GeTe (P6_3mc) was studied in rVV10, where its density equals 4.652 g/cm³, its mean distance to the nearest neighbour equals 2.830 Å, its lattice constant a equals 5.109 Å, its lattice constant c equals 6.324 Å and its shortest distance from Ge to another atom equals 2.830 Å. Experiment gives GeTe (rhombohedral, R3m) a density of 6.19 g/cm³.

Mg5Hg2S6Te (R3m) was studied in DFT (PBEsol), where its density equals 4.044 g/cm³, its mean distance to the nearest neighbour equals 2.488 Å, its lattice constant a equals 4.119 Å, its lattice constant c equals 70.66 Å and its mean distance from the Mg site to its 4 nearest neighbours equals 2.522 Å.